[LDA] 1T-platinum diselenide, sheet, 3L (remark: doubtful): workfunction = 4.86 eV